Computed values

Si(100)-(2×1) with every dimer capped by one OH and one H, the OH groups aligned on one side of the row, N atom (in C8H25N4Zr; bonded to 2 C and Zr; one of 3 alike) of reacted Zr(NMe2)4 (turned into C8H25N4Zr (with H from the slab, on O)), coverage 0.85 per nm²
functional: HSE06 ΔSCF on r²SCAN+rVV10 geometries
remark: its lab check passed, but had no case like this; other products may be lower
core-level N 1s binding energy (from the vacuum level of the adsorbate-free surface, calibrated to one measured line): 402.41 eV

monoclinic ZrO₂(010) sandwiched between TiN(001) electrodes, N atom (bonded to 5 Ti at 2.06 to 2.15 Å; in the electrode's outer plane) in a stack
functional: r²SCAN ΔSCF
remark: atoms' shifts narrowly missed their lab check; one small model of the interface; the stack has a lower, rebuilt form; the stack's own moments are left out
core-level N 1s binding energy (from the Fermi level, calibrated to one measured line): 396.60 eV
core-level N 1s binding-energy shift (relative to the mean line inside the electrode): -0.43 eV

clean m-HfO₂(-111), N atom (in C4H12NSi; bonded to 2 C and Si, and to Hf of the surface) of reacted SiMe2(NMe2)2 (split into C4H12NSi (on Hf and O) and C2H6N (on Hf)), coverage 0.76 per nm²
functional: HSE06 ΔSCF on r²SCAN+rVV10 geometries
remark: its lab check passed, but had no case like this; other products may be lower
core-level N 1s binding energy (from the vacuum level of the adsorbate-free surface, calibrated to one measured line): 404.69 eV

adsorbate-free W(110), N atom (in C4H12N2Sn; bonded to 2 C and Sn) of reacted Sn(NMe2)4 (split into C4H12N2Sn (on W) and 2 × C2H6N (on W)), coverage 0.88 per nm²
functional: r²SCAN ΔSCF on r²SCAN+rVV10 geometries
remark: its lab check passed, but had no case like this; other products may be lower; the hole is probably overscreened in this small cell; a charge-transfer final state, so the main line may lie higher
core-level N 1s binding energy (from the Fermi level, calibrated to one measured line): 397.90 eV